Simulation summary

According to LAK on r2SCAN geometries, a Ga atom (bonded to 4 O at 1.80 to 1.87 Å) in melt-quenched amorphous InGaZnO4 (quench rate 3 K/ps) (quenched sample no. 3, free of defects) (remark: such values missed their lab check; a learned potential made the glass; the sign means little, as η is near 1) has a quadrupole coupling C_Q of ⁷¹Ga of -12.7 MHz.